Calculated properties

DD-r²SCAN gives N on O's site next to interstitial H in θ-Al2O3 [C2/m] (in its lowest form at each charge) (remark: the pair may not be bound; not checked against measurements) a lowest principal value of the elastic dipole (positive if it expands the crystal) (charge +2, Fermi level at the valence band top) of -7.3 eV, a middle principal value of the elastic dipole (positive if it expands the crystal) (charge +2, Fermi level at the valence band top) of 11.6 eV and a highest principal value of the elastic dipole (positive if it expands the crystal) (charge +2, Fermi level at the valence band top) of 17.3 eV.

DFT (r2SCAN) gives the Ta_Hf-Va_O associate in HZO [Pc, No. 7] (chemically ordered alloy, most stable configuration at every charge state) (remark: not checked against measurements) a lowest principal value of the elastic dipole (positive if it expands the crystal) (charge +1, Fermi level at the valence band top) of -10.5 eV, a middle principal value of the elastic dipole (positive if it expands the crystal) (charge +1, Fermi level at the valence band top) of -8.0 eV and a highest principal value of the elastic dipole (positive if it expands the crystal) (charge +1, Fermi level at the valence band top) of -2.5 eV.